Simulation summary

| Formula | Functional | Closest Ni separation at the energetically most favourable adsorption site [angstrom] | h_ad at the global-minimum site (zero at the clean surface's outermost atom) [angstrom] | Bader charge at the lowest-energy site [e] | Adatom local spin magnetic moment, magnitude, by Hirshfeld analysis at the energetically most favourable site [μB] |
|---|---|---|---|---|---|
| Ge/Ni(100) (single adatom) | RPBE | 2.38 | 1.59 | 0.16 | 0.08 |